Computed values

DFT-HSE06 run on Rb2K2HgBi2 in R-3m finished: calculated direct gap Eg^dir = 1.03 eV, calculated band gap including spin-orbit coupling = 0.54 eV, calculated minimum direct band gap with spin-orbit coupling = 0.56 eV